Sn$_3$CdO$_4$ (space group Amm2), -1% isotropic strain within the (001) plane
functional: v2-sregTM
density of states within about 0.2 eV of the Fermi energy: 0.074 states/eV per atom